Computed values

Eu2Ir3Pt in R-3m by mBEEF (remark: doubtful: it includes the strain energy of another functional's geometry) => EuPt₂–EuIr₂ mixing energy (Fd3̄m endmembers as reference) 4.741 meV per atom